Calculated properties

| Compound | Symmetry | Case | Theory | Result |
|---|---|---|---|---|
| Mo (molybdenum) | Im-3m, cubic | Si_Mo + O_i defect complex, 108-site cell, 2.76 Å separation, no common host neighbours, O with 5 Mo neighbours | DFT (r2SCAN) | change in relaxation volume upon pair formation 1.2 Å³; maximum host-atom displacement 0.34 Å; QTAIM atomic charge q(Si) -0.48 e; d_min(Si-Mo) 2.59 Å; Si off-site displacement 0.25 Å; QTAIM atomic charge q(O) -1.25 e |
| Ru | P6$_{3}$/mmc | pair of an off-centre F in a vacant Ru site and a substitutional S on the Ru site, 96-site supercell, 4.09 Å apart, on lattice sites 4.27 Å apart, sharing no host neighbours, F beside 3 Ru | DFT (r2SCAN) | change in relaxation volume upon pair formation 0.5 Å³; maximum host-atom displacement 0.06 Å; QTAIM atomic charge q(F) -0.67 e; d_min(F-Ru) 2.12 Å; F off-site displacement 0.70 Å; QTAIM atomic charge q(S) -0.51 e |